DFT results

crystal; space group; system; method; conduction band minimum below the vacuum level [eV]
Tl2HSBr(100); No. 11; 6.0 Å film; HSEsol; 2.54
Ag2AuGaF6(010); No. 12; 17.1 Å film; DFT-r2SCAN; 4.92